First-principles data

Compound & Symmetry & System & Functional & Result & observed \\
\hline
CrTaN2 & P63/mmc & - & r²SCAN & ρ 11.05 g cm⁻³; cohesive energy per atom 6.33 eV atom⁻¹; total DOS at the Fermi energy 0.061 per eV per atom & - \\
CaY$_{2}$HfO$_{6}$ (calcium yttrium hafnium oxide) & #146 & - & HSE & mean atomic volume 14 A^3/atom & - \\
Ca6HgPoO2 & Fm-3m & - & r²SCAN & ρ 4.99 g cm⁻³; cohesive energy per atom 3.75 eV atom⁻¹; total DOS at the Fermi energy 0.054 per eV per atom & - \\
EuICl & #62 & - & r2SCAN+rVV10 & incompressibility 37 GPa & - \\
2H-LaBr2 & P63/mmc & compare: mixture & PBEsol against the same mixture & ΔE vs. competing-phase mixture (PBEsol) 39 meV per atom & - \\
V$_{2}$ReO$_{6}$ (vanadium rhenium oxide) & #136 & - & r²SCAN & ρ 6.86 g cm⁻³; energy above the convex hull of competing phases 10 meV per atom; cohesive energy per atom 6.07 eV atom⁻¹; total DOS at the Fermi energy 0.34 per eV per atom & - \\
Y$_{2}$Ir$_{6}$P (yttrium iridium phosphide) & #166 & - & r²SCAN & formation energy from the elements -0.6 eV atom⁻¹ & - \\
CoF$_{3}$ (cobalt fluoride) & #167 & - & r²SCAN & ρ 4.01 g cm⁻³; energy above the convex hull of competing phases -120 meV per atom; cohesive energy per atom 4.00 eV atom⁻¹ & density = 3.89 g/cm³ (293 K), cohesive energy = 3.77 eV per atom (heats of formation) \\
HfTi5Sb2 & P-4m2 & - & GGA-PBE & rigidity modulus 24 GPa; Young modulus 68 GPa & - \\
thiospinel ZnCo$_{2}$S$_{4}$ & - & - & r²SCAN & ρ 4.70 g cm⁻³; energy above the convex hull of competing phases 5 meV per atom; cohesive energy per atom 3.89 eV atom⁻¹ & - \\
LiHF$_{2}$ & #166 & - & GGA-PBE & ρ 2.15 g cm⁻³; energy above the convex hull of competing phases -38 meV per atom; cohesive energy per atom 3.87 eV atom⁻¹ & density = 2.22 g/cm³ \\
La$_{3}$Ni$_{2}$Si$_{2}$B$_{12}$ & #139 & - & r²SCAN & mean atomic volume 12 A^3/atom & - \\